DFT results

r²SCAN run on beryllium diphosphide (space group P2₁/c), at 10 GPa finished: V/N = 15 A^3/atom
PBEsol run on O₄SnTi (space group Cc) finished: electron effective mass m* = 3.87 m_e
PET-OMat-S (machine-learned potential) run on BaGd₂Se₃ (space group P-3m1) (remark: not the ground state; without LO-TO splitting) finished: highest phonon wavenumber at q = 0 (without LO–TO splitting) = 167 1/cm
PBEsol run on B2 MnNi, +2% uniaxial strain along [001], other dimensions held finished: DOS near E_F (about ±0.2 eV) = 0.761 states/eV per atom, average electron speed at the Fermi level = 3.317 10⁵ m/s, electron spin polarization in an energy window around E_F = -64.44 %, largest single-site spin moment (m_max) = 3.453 μB, energy relative to the unstrained structure = 2.212 meV per atom, uniaxial normal stress (compression negative) = 3.349 GPa
rev-vdW-DF2 run on Hf₂S₂Se₄Ta (space group P3m1), +1.6% uniaxial strain along [0001] finished: DOS near E_F (about ±0.2 eV) = 0.321 states/eV per atom, energy relative to the unstrained structure = 0.596 meV per atom, uniaxial normal stress (compression negative) = 0.606 GPa
B3LYP run on CaLa₂MnO₆ (space group R-3) finished: computed VBM–CBM gap = 4.6 eV
HSE12 run on indium(III) telluride (space group Cmc2₁) finished: computed VBM–CBM gap = 1.0 eV; vs measured: In2Te3 (α, F-43m): band gap = 1.1 eV (298 K)
r²SCAN run on MoO₈Ti₂Zr (space group P422), at 1.5 GPa finished: computed VBM–CBM gap = 0.4 eV